Calculated properties

Q: What does the study of doping limits (r2SCAN+rVV10, against HSE06's band edges) give for ordered CdTe0.25Se0.75 (space group #121)?
A: The Fermi-level limit for hole doping, measured upward from the top of the valence band is -0.06 eV and the upper limit of the Fermi level under n-type doping, measured down from the CBM is -0.77 eV.

Q: What does the study of doping limits (r2SCAN, against HSE06's band edges) give for the silver cadmium oxide Ag2CdO4 (space group #88)?
A: The Fermi-level limit for hole doping, measured upward from the top of the valence band is 0.26 eV and the upper limit of the Fermi level under n-type doping, measured down from the CBM is -1.02 eV.

Task: estimate the the study of doping limits (r2SCAN, against HSE06's band edges) result for AgCuZnSnTe4 (space group #82).
Answer: Fermi-level limit for hole doping, measured upward from the top of the valence band 0.06 eV and upper limit of the Fermi level under n-type doping, measured down from the CBM 0.424 eV

Task: estimate the the study of doping limits (r2SCAN, against HSE06's band edges) result for the barium tantalum oxide Ba4Ta2O9 (space group #150).
Answer: Fermi-level limit for hole doping, measured upward from the top of the valence band 1.25 eV

Task: estimate the the study of doping limits (r2SCAN, against HSE06's band edges) result for Sr4ZrN4 (space group P-1).
Answer: Fermi-level limit for hole doping, measured upward from the top of the valence band 0.72 eV

Task: estimate the the study of doping limits (r2SCAN+rVV10, against HSE06's band edges) result for the silver cadmium tin telluride Ag2CdSnTe4 (space group #82).
Answer: Fermi-level limit for hole doping, measured upward from the top of the valence band 0.10 eV and upper limit of the Fermi level under n-type doping, measured down from the CBM 0.21 eV

Task: estimate the the study of doping limits (r2SCAN, against HSE06's band edges) result for pyrochlore lutetium titanate.
Answer: Fermi-level limit for hole doping, measured upward from the top of the valence band 1.61 eV

Q: What does the study of doping limits (r2SCAN+rVV10, against HSE06's band edges) give for YCuTe2 (space group P3m1)?
A: The Fermi-level limit for hole doping, measured upward from the top of the valence band is -0.19 eV and the upper limit of the Fermi level under n-type doping, measured down from the CBM is 0.933 eV.

Task: estimate the the study of doping limits (r2SCAN+rVV10, against HSE06's band edges) result for ordered Cd0.75Zn0.25Te (space group #121).
Answer: Fermi-level limit for hole doping, measured upward from the top of the valence band -0.34 eV and upper limit of the Fermi level under n-type doping, measured down from the CBM -0.09 eV

Task: estimate the the study of doping limits (r2SCAN, against HSE06's band edges) result for Al2GeTe (space group P-4m2).
Answer: Fermi-level limit for hole doping, measured upward from the top of the valence band 0.27 eV and upper limit of the Fermi level under n-type doping, measured down from the CBM -0.33 eV

Q: What does the study of doping limits (r2SCAN+rVV10, against HSE06's band edges) give for the mercury beryllium telluride Hg3BeTe4 (space group #121)?
A: The Fermi-level limit for hole doping, measured upward from the top of the valence band is -0.53 eV, the upper limit of the Fermi level under n-type doping, measured down from the CBM is 0.07 eV and the lesser of the p-type doping limit above E_V and the n-type doping limit below E_C is -0.53 eV.

Task: estimate the the study of doping limits (r2SCAN, against HSE06's band edges) result for Ti3GeO8 (space group P2/m).
Answer: Fermi-level limit for hole doping, measured upward from the top of the valence band 1.25 eV and upper limit of the Fermi level under n-type doping, measured down from the CBM -0.16 eV